Simulation summary

## monoclinic Sr2Zn2As3 (#12)
ensemble Monte Carlo (on r2SCAN's valleys corrected by HSE06) results
remark: with couplings borrowed from higher states
electron drift velocity under an applied field of 20 kV/cm: 0.588 10⁷ cm/s

## defect chalcopyrite ZnGa2Te4
ensemble Monte Carlo (on r2SCAN's valleys corrected by HSE06) results
electron drift velocity under an applied field of 20 kV/cm: 0.302 10⁷ cm/s

## CuMg2GaTe4 (I-42m)
ensemble Monte Carlo (on r2SCAN's valleys corrected by HSE06) results
electron drift velocity under an applied field of 20 kV/cm: 0.511 10⁷ cm/s

## GaGeTe (R-3m)
ensemble Monte Carlo (on r2SCAN's valleys corrected by HSE06) results
electron drift velocity under an applied field of 20 kV/cm: 0.512 10⁷ cm/s